Computed values

At the r2SCAN level, an In atom (neighbours O at 2.05, 2.13, 2.14, 2.15 and 2.27 Å; nearest metal Ga at 2.99 Å; 3.97 Å from the defect) at an O vacancy holding one H (charge 0; as H on metal; the missing O was bonded to 2 In and 1 Zn; nearest metals In at 1.8 Å, In at 2.0 Å, In at 2.6 Å, Ga at 3.2 Å and Ga at 3.3 Å) in amorphous InGaZnO4 generated with a cooling rate of 270 K/ps (remark: not checked against measurements; a learned potential made the glass; this method's Ga and In couplings were 30 to 70% too small in two measured radicals; the isotropic part lacks core polarization; this form is never the stable one in HSE06) shows an A_iso(¹¹⁵In) of 497 MHz, a smallest-magnitude principal value of the ¹¹⁵In hyperfine tensor of 463 MHz, an A_mid(¹¹⁵In) (hyperfine principal value of intermediate magnitude) of 465 MHz and a largest-magnitude principal value of the ¹¹⁵In hyperfine tensor of 564 MHz.